Computed values

We ran transition-state theory on PBE0-D3(BJ) on the gas-phase reaction Sn(iBu)Cl3 → SnHCl3 + Me2C=CH2 (remark: not checked against measurements) and found that its log10 of the HPL rate constant k∞ in s⁻¹ at 200 °C is -15.8, its log10 of the HPL rate constant k∞ in s⁻¹ at 300 °C is -10.8 and its log10 of the HPL rate constant k∞ in s⁻¹ at 400 °C is -7.2.